Computed values

Compound & Space group & System & Functional & Remark & Result & measured \\
\hline
SnInCuGeO$_6$ & #146 & - & PBE+U & - & mean density of states in a window of roughly ±0.4 eV centred on E$_F$ 0.071 states/eV per atom & - \\
Pt$_8$GeSi$_3$ & #12 & - & SevenNet-0 (machine-learned potential) & doubtful & K$_0$ 188 GPa & - \\
HfZrTi$_2$S$_8$ (hafnium zirconium titanium sulfide) & #3 & - & DFT-PBE & - & K$_0$ 57 GPa & - \\
WMoTe$_4$ (tungsten molybdenum telluride) & #31 & - & SevenNet-0 (machine-learned potential) & doubtful: it includes the strain energy of another functional's geometry & ΔH$_f$ -0.24 eV/atom & - \\
Zr$_3$TiN$_2$ (zirconium titanium nitride) & #38 & (010) face, slab thickness = 3.8 Å & DFT-PBE & - & surface formation energy 2.11 J/m² & - \\
Lu$_3$ScS$_4$ (lutetium scandium sulfide) & #221 & neutral Sc vacancy, vs. pure elements, 32 atoms/cell & r2SCAN+SOC & doubtful: it includes the strain energy of another functional's geometry & defect formation energy 0.22 eV & - \\
Cd$_6$TeS$_3$Se$_2$ & #8 & - & PBE+D3 & - & theoretical bandgap energy 0.50 eV & - \\
tetragonal GaAgS$_2$ & - & Ge on the Ga site, substitution level 1/8 & DFT-PBE & - & theoretical widest gap in the density of states around E$_F$ 0.457 eV; theoretical ε(lowest unoccupied) − ε(highest occupied) 0.000 eV & undoped GaAgS2 (chalcopyrite, I-42d): band gap = 2.64 eV \\